transition-state theory on optB88-vdW//r2SCAN+rVV10 run on amorphous Al2O3 with 7.2 OH per nm², MoCl5 adsorbed on a full inhibitor layer of HCOOH (bound by HCOOH + OH* → CHO2* + H2O; 4.5 per nm²), less one molecule per cell,, 1.11 nm² cell, gas at 10 Pa (remark: not checked against measurements; one patch of a glass that a learned potential made; the slab has a lower form; with estimated vibrations) finished: log10(θ) at adsorption-desorption equilibrium for the intact molecule, 400 °C, reactions ignored = -1.7
r2SCAN+rVV10//rev-vdW-DF2 run on decomposition of surface-bound IrF6 to surface-bound IrF5 and F on Ir(111) with 5.8 coadsorbed CH3 per nm², 1.03 nm² cell (remark: the same calculation in rev-vdW-DF2 missed its lab check on clean surfaces' barriers; the saddle has no imaginary mode on a rigid slab) finished: forward barrier E_a,fwd, referenced to the adsorbed reactant = 0.28 eV, transition-state energy referenced to the vapour-phase reactant = -3.04 eV, ΔE_TS relative to the clean surface (gas-phase reference for both) = -0.28 eV
transition-state theory on ωB97M(2)//PBE0-D3(BJ) run on gas-phase reaction Sr(NEtMe)2 → SrH(NEtMe) + MeN=CHMe (remark: not checked against measurements; the saddle lies below the separated products) finished: log10[k∞(200 °C)/s⁻¹] = 3.0, log10[k∞(300 °C)/s⁻¹] = 5.6, log10[k∞(400 °C)/s⁻¹] = 6.9
scalar-relativistic CCSD(T) run on sulfur–palladium neutral-atom pair in isolation, lowest electronic state found, relative to the separate atoms (remark: not checked against measurements) finished: V(r = 0.6 Å) = 770.8 eV, V(r = 0.7 Å) = 468.9 eV, V(r = 0.8 Å) = 285.7 eV, V(r = 0.9 Å) = 170.2 eV, V(r = 1 Å) = 102.1 eV, V(r = 1.1 Å) = 62.00 eV
r2SCAN run on tetragonal perovskite PbTiO3, F interstitial defect (F_i) (remark: the guest may have taken a host atom's site) finished: minimum F–Ti interatomic distance in charge state +1 = 1.91 Å
r2SCAN run on wz-GaN:Zn,Zr with 8.33% Zn and 8.33% Zr as percentages of all cation sites, (0001) film at -2% biaxial strain, one quasi-random Ga40Zn4Zr4N48 cell (remark: not checked against measurements) finished: clamped static relative permittivity perpendicular to the c axis = 10.02, static relative permittivity ε_r along c at constant strain = 12.23
r2SCAN run on Ta2C (P-3m1), Mo migration by the vacancy mechanism, on Ta's site, paired with a vacancy of Ta (remark: not checked against measurements; activation energies built on it missed their lab check) finished: migration barrier within the (001) plane = 3.21 eV, upper bound on the 3D migration barrier = 6.01 eV, E_saddle,max (solute hops) − E_min (solute–vacancy pair) = 3.21 eV
LAK + Landauer transport run on bcc-Mo Σ19 (116)[1-10] symmetric tilt grain boundary containing Ni, substituting for Mo, 3.27 solute atoms per nm² (remark: the same calculation in r2SCAN missed its lab check on pure metals' clean boundaries; may not be converged) finished: change in specific resistance relative to the clean grain boundary = -0.105 fΩ m², RA product = 0.791 fΩ m², mean reflection coefficient for electrons = 48.6 %, specific Landauer conductance (per unit area) = 0.6139 ×10¹⁵ S/m²
r2SCAN ΔSCF run on TiN(001)/amorphous Al2O3/TiN(001) with an excess of 5.2 O atoms nm⁻², O atom (bonded to 2 Al at 1.82 to 2.02 Å and 1 Ti at 1.86 Å; bonded to the added Al; 2.0 Å into the amorphous Al2O3 from the electrode's outer plane) at Al on Ti's site (2.0 Å into the amorphous Al2O3 from the electrode's outer plane) in a stack (remark: atoms' shifts narrowly missed their lab check; one small model of the interface; the stack has a lower, rebuilt form; includes a wider rearrangement of the stack; atoms move off their sites; the oxide's binding energies are probably too high) finished: XPS binding energy of O 1s with respect to the Fermi level, calibrated to a single experimental line = 530.32 eV
HSE06 run on InGaZnO4 (P2/m, #10), Li at the Zn position neighboring Si at the Ga position (Li_Zn–Si_Ga), with its cations ordered, in its lowest form at each charge (remark: not checked against measurements) finished: (0/+1) charge transition level above the VBM = 0.44 eV, ∂(ε(+1/0) − E_VBM)/∂P = -23 meV/GPa, pressure coefficient of the depth of the (+1/0) charge transition level below the conduction band edge = 46 meV/GPa
r2SCAN on r2SCAN+rVV10 geometries run on bare NiAl (110) substrate, surface Al atom (bonded to 6 Ni and 3 Al, and to Cl and P of the adsorbate; level with the adsorbate-free surface's top heavy atom) beside reacted PCl3 (split into P (on Al and Ni) and 3 × Cl (on Al and Ni)), coverage 1.08 per nm² (remark: other products may be lower) finished: initial-state Bader charge of Al (no core hole) = 1.92 e, Bader charge on core-ionised Al, counting the hole's positive charge = 0.48 e
scalar-relativistic Hartree-Fock run on rhodium–barium neutral-atom pair in isolation, lowest electronic state found, head-on collision, by centre-of-mass energy (remark: not checked against measurements) finished: minimum approach distance at an energy of 3000 eV = 0.523 Å
RPBE//rev-vdW-DF2 run on reaction Ta((CH3)3CNH)(NH3)* → Ta((CH3)3CN)(NH3)* + H* on N-terminated ε-TaN(10-11) (remark: this method puts whole depositions too far uphill) finished: energy of reaction with all species adsorbed separately = -0.75 eV
RPBE-D3//r2SCAN+rVV10 run on adsorbed ZrCl4 on CH3-terminated amorphous SiO2, with 4.1 CH3 per nm² bonded to surface Si, coverage 0.69 per nm², reacted: split into ZrCl3 (on O) and Cl (on Si), 1 Zr-Cl bond opened (remark: not checked against measurements; one small patch, and a learned potential made the glass; other products may be lower) finished: reactive chemisorption energy, gas-phase reference (negative = exothermic) = -1.47 eV
LDA run on rock salt-type GaN:Ca,Zr (4.17% Ca, 4.17% Zr, relative to all cations), stress-free, one quasi-random Ga44Ca2Zr2N48 cell (remark: the same calculation in r2SCAN+rVV10 missed its lab check) finished: relative energy with respect to the wurtzite phase = 713.7 meV per formula unit
harmonic transition-state theory on RPBE//rev-vdW-DF2 run on C–C bond scission (C2* → 2 C*) on the Al–Ir-terminated (110) surface of IrAl (remark: the surface itself rearranges; only an estimate, as no saddle converged) finished: 200 °C forward rate constant, log10(k/s⁻¹) = -13.2, 300 °C forward rate constant, log10(k/s⁻¹) = -8.6, 400 °C forward rate constant, log10(k/s⁻¹) = -5.3, common logarithm of the rate constant of the back reaction in s⁻¹ per site, at 300 °C and unit coverages = 5.0
r2SCAN with HSE06 band edges run on AlN, Fe at the Al position (Fe_Al), with the pure elements as reservoirs (remark: not checked against measurements) finished: defect formation energy with E_F halfway between the VBM and CBM = 3.58 eV, lowest-formation-energy charge state at midgap = 0.00 e
ωB97X-D3(BJ) run on gaseous RhCp(CO)(PF3), name: carbonyl(cyclopentadienyl)(trifluorophosphine)rhodium finished: net atomic charge of rhodium in the Hirshfeld scheme = 0.16 e, Hirshfeld fragment charge of Cp = -0.06 e, total Hirshfeld charge of the carbon monoxide ligand = -0.07 e, Hirshfeld charge q(PF₃) = -0.03 e
ωB97M-V//ωB97X-D3(BJ) run on unimolecular dissociation pathway HfF2(OH)⁻ → OH⁻ + HfF2 in vacuum (remark: not checked against measurements; the spin-orbit correction may lower a closed shell slightly too much) finished: ΔE_diss(0 K) = 4.67 eV
transition-state theory on r2SCAN+rVV10 run on bare Ru(0001), reaction Hf(NMe2)4 → C8H23HfN4* + H* (by C-H scission; Hf(NMe2)4 = tetrakis(dimethylamido)hafnium) at a full inhibitor layer of butanethiol (bound by BuSH → C4H9S* + ½ H2; 5.7 per nm²), less one molecule per cell,, 1.57 nm² cell, gas at 10 Pa (remark: not checked against measurements; a product has no bond to the surface, and might desorb; an unconfirmed saddle; with estimated vibrations) finished: log10 of the backward rate constant (s⁻¹) at 250 °C = 2.4
rev-vdW-DF2 run on the reaction CH3CHCH* → CH3CCH* + H* on Si-terminated CoSi2(111) finished: TS C···H distance (bond cleavage) = 1.58 Å, transition-state imaginary-mode wavenumber with immobile slab atoms, sign dropped = 1270 cm⁻¹, net charge on the adsorbate at the saddle point (Bader partitioning) = -1.37 e, change in forward activation energy on including zero-point energy = -0.18 eV
r2SCAN+rVV10 run on Pt adatom on bare GaN(10-10) (remark: this method missed its lab check on metal adatoms) finished: adatom binding energy relative to the free atom (negative = bound) = -4.079 eV
ωB97M-V//ωB97X-D3(BJ) run on the gas-phase ion-pair formation e⁻ + TiCl3(acac) → TiCl3⁻ + acac⁺ (rearranged) + e⁻, acac: acetylacetonato (remark: not checked against measurements; far from the other functionals) finished: thermochemical threshold E_th(0 K) = 9.69 eV
RPBE run on L21 Pd2ScAl (remark: the lattice has imaginary phonons at 295 K in one or more functionals) finished: lattice constant a = 6.4423 Å
optB88-vdW on rev-vdW-DF2 geometries run on clean copper (100) surface, ordered monolayer of the sulfonic acid C12H26O3S (R-SO3H → RSO3* + ½ H2, R = dodecyl) (remark: this kind of calculation missed its lab check) finished: grafting density σ with minimum energy per molecule (σ = 3.94, 4.51 or 5.26) = 4.51 molecules/nm²
r2SCAN run on Sn segregant at the O-terminated Mo(110)/SiO2(0001) coincidence interface (SiO2 as α-quartz), one solute atom per 1.19 nm², matched at 17:6 surface cells, rotated by 4.7°, SiO2 strained by -0.9% and -4.3% (remark: not checked against measurements; an idealized interface, with no sites tried inside the SiO2; the partner has distorted) finished: segregation energy at the most stable site, relative to a substitutional site in bulk Mo (negative = favorable segregation) = -0.70 eV
B2GP-PLYP-D3(BJ)//ωB97X-D3(BJ) run on the gas-phase dissociative electron attachment e⁻ + HfCl3(NC4H8) → HfCl3⁻ + NC4H8, ligand: pyrrolidino (remark: not checked against measurements) finished: thermochemical threshold E_th(0 K) = 3.01 eV
CCSD(T)//ωB97X-D3(BJ) run on electron-impact fragmentation of MoSCl3 gas into the cation MoCl3⁺ and the atomic anion S⁻ (remark: not checked against measurements; some of this molecule's thresholds have a large triples correction) finished: thermochemical threshold E_th(0 K) = 11.06 eV
ωB97M-V//ωB97X-D3(BJ) run on gaseous TaCl(OEt)⁻, triplet, anion of: chloro(ethoxo)tantalum (remark: the singlet is spin-contaminated, so the true gap is probably about twice this; a ground state's spin is unsure) finished: triplet-to-singlet electronic energy change = 0.32 eV
r2SCAN+rVV10 run on wurtzite-type CoO(0001) surface with a bridging OH coverage of 5.7 nm⁻² (model of the native oxide of Co), reaction BuPO3H2 → O2P(OH)Bu* + H* (by O-H scission; BuPO3H2 = butylphosphonic acid), 1.40 nm² cell (remark: not checked against measurements) finished: ΔE, separated reactants → adsorbed products, annealed surface = -2.90 eV
rev-vdW-DF2 run on CCHCHC(C)O(ads) → CCHCHCC(ads) + O(ads) on the Rh(211) surface finished: TS C···O distance (bond cleavage) = 2.01 Å, transition-state imaginary-mode wavenumber with immobile slab atoms, sign dropped = 367 cm⁻¹, net charge on the adsorbate at the saddle point (Bader partitioning) = -1.31 e, change in forward activation energy on including zero-point energy = -0.09 eV
ωB97M-V/SMD//B3LYP-D4 with no outer waters run on [Fe(NH3)5(H2O)]³⁺(aq), octahedral, doublet finished: highest occupied MO energy = -11.533 eV, E(LUMO) (may correspond to a diffuse state) = -0.816 eV, solvation free energy (continuum model) = -1857.4 kJ mol⁻¹, dipole moment relative to the centre of mass = 1.46 D